- C-type yttrium(III) oxide, substitutional F impurity at the O site next to a substitutional Ca impurity at the Y site, charge -1, spin 1/2, on the Y site with 6 O at a mean 2.28 Å, about C1 symmetry, nucleus: Y with 6 O at 2.27 to 2.34 Å, 3.83 Å from the atom with the most spin: DD-PBE0 on HSE06 geometries (remark: hardly checked against measurements for such a metal; the orbital term is left out, and may be large; the isotropic part lacks core polarization) ⁸⁹Y isotropic hyperfine coupling constant -25.4 MHz, axial component b of the ⁸⁹Y hyperfine tensor (where A∥ = a + 2b) -1.41 MHz